Simulation summary

Calculations on NaHoGe2Te4 in No. 6 with r2SCAN+rVV10 yield an incompressibility of 32 GPa.